DFT results

## Pb2SeBr2 (P-3m1, #164), carriers: electrons
PBEsol, with HSE06's band energies results
proportion of the resistance to electron transport arising from acoustic phonon modes: 0.0 %
n-type density-of-states effective mass from HSE06 bands: 0.41 mₑ

## PbI2 (P63/mmc, #194), carriers: electrons
PBEsol, with HSE06's band energies results
proportion of the resistance to electron transport arising from acoustic phonon modes: 0.0 %
n-type density-of-states effective mass from HSE06 bands: 1.17 mₑ